## orthorhombic GeAs₂Te₄ (space group Pnma, No. 62)
r²SCAN+rVV10 shifted to the HSE06 gap results
calculated onset above band gap: 0.17 eV
onset of direct absorption at 10 per μm: 1.12 eV
direct absorption at 589 nm: 92 per μm
efficiency of an ideal solar cell 0.5 μm thick by direct absorption: 24.6 %

## monoclinic Na₃Bi(AsO₄)(BO₃) (space group P2₁/m, No. 11)
r²SCAN results
volume: 14 Å³ per atom

## quaternary Heusler MnFeCoGe
r²SCAN results
interband ε2 (0.5 eV): 34
interband ε2 (0.75 eV): 42
interband ε2 (1 eV): 23
interband ε2 (1.25 eV): 23
interband ε2 (1.5 eV): 23
interband ε2 (2 eV): 16

## YBiF6 (space group Fm-3m)
r²SCAN results
electrons per atom (filled shells, Y 4d): 0.9
band centre from the valence band top (filled shells, Y 4d): -3.03 eV
electrons per atom (filled shells, Bi 6s): 1.9
band centre from the valence band top (filled shells, Bi 6s): -6.78 eV
electrons per atom (filled shells, Bi 6p): 0.9
band centre from the valence band top (filled shells, Bi 6p): -4.07 eV

## rhombohedral Pb₄LaSb₃O₁₃ (space group R3m, No. 160)
HSE06 results
calculated least direct gap: 2.78 eV
calculated band gap with spin-orbit coupling: 2.43 eV
calculated least direct gap with spin-orbit coupling: 2.66 eV

## monoclinic RbAuSe₃ (space group C2/c, No. 15)
r²SCAN+rVV10 results
calculated band gap: 1.3 eV

## inverse Heusler TiFe₂Co
r²SCAN results
energy of formation: -0.2 eV per atom

## monoclinic Sc₆As₃Se₂S (space group C2/m, No. 12)
r²SCAN results
field gradient Vzz (Se): 0.83 ×10²¹ V/m²
field gradient's asymmetry (Se): 0.97
field gradient Vzz (S): 0.54 ×10²¹ V/m²
field gradient's asymmetry (S): 0.53
quadrupole coupling size (S): 0.904 MHz
highest NQR line (S): 0.473 MHz

## trigonal ErAlTeO₆ (space group P-31c, No. 163)
r²SCAN results
remark: 4f levels left out
energy above hull: 0.0 meV/atom
density: 6.62 g/cm³
formation energy with spin-orbit coupling: -2.602 eV/atom

## tetragonal Sc₂ZrRu₃ (space group P4/mmm, No. 123)
r²SCAN results
colour CIELAB (L*): 74
colour CIELAB (a*): 0.00
colour CIELAB (b*): 4
colour CIELAB (C*): 4

## orthorhombic V₂FePd₆ (space group Fmmm, No. 69)
r²SCAN results
log moment slope with log volume: 0.90
hydrostatic bulk modulus: 172 GPa

## SrMgAg2Al (space group I-4m2)
r²SCAN results
elastic constant (C11): 60.8 GPa
elastic constant (C12): 47.3 GPa
elastic constant (C13): 46.8 GPa
elastic constant (C33): 73.2 GPa
elastic constant (C44): 23.9 GPa
elastic constant (C66): 16.0 GPa

## hexagonal TiMoP (space group P-62m, No. 189)
r²SCAN results
absorption of a small sphere in water (400 to 700 nm): 8.5 μm²/μm³
absorption of a small sphere in water (700 to 1350 nm): 3.0 μm²/μm³

## monoclinic La₃Y₄Te₈ (space group C2/m, No. 12)
r²SCAN+rVV10 results
mean Bader basin volume (La): 23.6 Å³
mean Bader basin volume (Y): 17.7 Å³
mean Bader basin volume (Te): 44.1 Å³

## antiperovskite Fe₃SnC
r²SCAN results
shear modulus: 79.8 GPa
Young's modulus: 203 GPa
Poisson ratio: 0.27
density: 8.17 g/cm³
hydrostatic bulk modulus: 147 GPa
universal anisotropy index: 0.15

## tetragonal VGeSb (space group P4/nmm, No. 129)
r²SCAN results
absorption of a small sphere in water (400 to 700 nm): 5.8 μm²/μm³
absorption of a small sphere in water (700 to 1350 nm): 2.1 μm²/μm³